First-principles data

formula	space group	method	mean atomic volume [Å³ per atom]
BaIr2Cd	R-3m	PET-OMat-S (machine-learned potential)	26.9
AuCuAl2Se4	I-4	PBEsol+D3(BJ)	22.0
SnHf₂Se₆	P3̄m1, #164	PET-MAD-S 1.6+D3(BJ) (machine-learned potential)	25.6
Al₃MoTi₂	Cmmm, #65	hybrid DFT (HSE06)	15.5